First-principles data

Q: What does rev-vdW-DF2 give for atomic N on the Si/Ti-terminated TiSi(210) surface (axes b < c < a, the most weakly bound atom of an adsorbed layer of 5.1 N atoms/nm² (5 per cell), with the others left on the surface, most stable site)?
A: The N vibrational frequency (lowest of three modes, frozen lattice) is 302 cm⁻¹, the ν_mid(N) (middle of 3 modes, fixed host) is 368 cm⁻¹ and the highest of the three N normal-mode frequencies in a rigid host is 758 cm⁻¹.

Q: What does rev-vdW-DF2 give for the transition state for diffusion of N into the Si-terminated C49-TiSi2(021) surface (axes a < c < b, the most weakly bound atom of an adsorbed layer of 4.9 N atoms/nm² (4 per cell), with the others left on the surface, between its most stable site up to 2.37 Å deep and that 2.37 to 4.73 Å deep) (remark: the real surface would probably be partly covered by its own adatoms)?
A: The vibrational wavenumber of N in the frozen host (lower of two modes normal to the path) is 480 cm⁻¹ and the vibrational wavenumber of N in the frozen host (upper of two modes normal to the path) is 623 cm⁻¹.